[r²SCAN] PdRh2Sr8 [P-1]: μ_0M = 0.021 T, spin polarization at the Fermi level = 4 %
[r2SCAN+rVV10] As2CdCs2Na [Ibam]: μ_0M = 0.046 T, spin polarization at the Fermi level = -34 %
[r²SCAN] BaO12Pd6 [C2/m]: μ_0M = 0.099 T, spin polarization at the Fermi level = 91 %
[r²SCAN] FeNiIr2 [I-4m2]: μ_0M = 0.90 T, spin polarization at the Fermi level = 5 %
[r²SCAN] Ca5Zn2Ga [I4/mcm]: μ_0M = 0.015 T, spin polarization at the Fermi level = 30 %
[r²SCAN] CuMnS4Sn [Imma]: μ_0M = 0.35 T, spin polarization at the Fermi level = 100 %
[r²SCAN] CrFe4 [Fmmm]: μ_0M = 1.89 T, spin polarization at the Fermi level = 8 %
[r²SCAN] MnTe2Zr6 [P-62m]: μ_0M = 0.14 T, spin polarization at the Fermi level = -10 %
[r2SCAN+U] CaMgNiF6 [P-31c]: μ_0M = 0.21 T
[r²SCAN] CoPtScSn [F-43m]: μ_0M = 0.34 T, spin polarization at the Fermi level = 46 %
[r2SCAN+U] Cr2LiO6Sb [R3]: μ_0M = 0.68 T
[r2SCAN+rVV10] YbBi2O4 [P21/m]: μ_0M = 0.051 T, spin polarization at the Fermi level = -76 %